Simulation summary

| Compound | Symmetry | Functional | Result |
|---|---|---|---|
| CaCu2O4 | I41/a | PET-OMat-S (machine-learned potential) | lattice thermal conductivity at 300 K, averaged over x, y and z 12.54 W/m·K; lattice thermal conductivity κ⊥ (normal to c) at 300 K 11.91 W/m·K; c-axis lattice thermal conductivity at 300 K 13.80 W/m·K; orientation-averaged phonon thermal conductivity at 300 K for isotopically pure material 12.68 W/m·K |
| KCuO | #139 | PET-OMAD-S (machine-learned potential) | lattice thermal conductivity at 300 K, averaged over x, y and z 1.864 W/m·K; lattice thermal conductivity κ⊥ (normal to c) at 300 K 2.004 W/m·K; c-axis lattice thermal conductivity at 300 K 1.585 W/m·K; orientation-averaged phonon thermal conductivity at 300 K for isotopically pure material 1.871 W/m·K |
| ordered Hf0.5Zr0.5O2 | #59 | PET-MAD-S 1.6+D3(BJ) (machine-learned potential) | lattice thermal conductivity at 300 K, averaged over x, y and z 3.644 W/m·K; orientation-averaged phonon thermal conductivity at 300 K for isotopically pure material 3.649 W/m·K |
| SnGeO4 | I-4m2 | PET-OMat-S (machine-learned potential) | lattice thermal conductivity at 300 K, averaged over x, y and z 9.281 W/m·K; lattice thermal conductivity κ⊥ (normal to c) at 300 K 9.110 W/m·K; c-axis lattice thermal conductivity at 300 K 9.623 W/m·K; orientation-averaged phonon thermal conductivity at 300 K for isotopically pure material 9.383 W/m·K |